DFT results

We ran r2SCAN+rVV10 on the reaction Mg-O + NH3 → Mg-NH2 + H-O of one molecule with one Mg-O bond in amorphous phase of MgSiO$_3$ (at one 1.91 Å bond picked for a low transition state, with the attacked Mg bonded to 5 O, and the leaving O to 1 Si and 2 Mg at angles of 88° and 170° to the bond) (remark: not checked against measurements; a learned potential made the glass; other bonds change too; the search is unsure in glasses with a metal) and found that its energy of the molecule beside the bond before it reacts (relative to the free gas and the empty glass) is -1.22 eV.

We ran PBE0-D3(BJ) on r2SCAN+rVV10 geometries on the reaction La-O + H2 → La-H + H-O of one molecule with one La-O bond in amorphous phase of La$_2$Si$_2$O$_7$ (at one 2.36 Å bond picked for a low transition state and for a low product, with the attacked La bonded to 7 O, and the leaving O to 3 La at angles of 109° and 110° to the bond) (remark: not checked against measurements; a learned potential made the glass; the search is unsure in glasses with a metal) and found that its energy of the molecule beside the bond before it reacts (relative to the free gas and the empty glass) is -0.02 eV.

We ran r2SCAN+rVV10 on the reaction Si-CH3 + CH3OH → Si-OCH3 + CH4 of one molecule with one Si-CH3 bond in organosilicate glass (SiCOH) with one methyl group to each Si (modelled as Si22C22O33H66) (at one 1.86 Å bond picked as typical, with the attacked Si bonded to 2 O and 2 C, and the leaving C to 3 H and 1 Si at angles of 110°, 111° and 112° to the bond) (remark: not checked against measurements; the glass is a bond-switching model) and found that its energy of the molecule beside the bond before it reacts (relative to the free gas and the empty glass) is -0.30 eV.

When the reaction Si-Si + CH3OH → Si-OCH3 + H-Si of one molecule with one Si-Si bond in hydrogenated amorphous silicon carbide (SiC:H) with 42% H (modelled as Si40C44H60) (at one 2.47 Å bond picked as typical, with the attacked Si bonded to 3 C and 1 Si, and the leaving Si to 3 C and 1 Si at angles of 101°, 110° and 119° to the bond) is calculated with rev-vdW-DF2 on r2SCAN+rVV10 geometries (remark: not checked against measurements; the glass is a bond-switching model), the energy of the molecule beside the bond before it reacts (relative to the free gas and the empty glass) is 2.05 eV.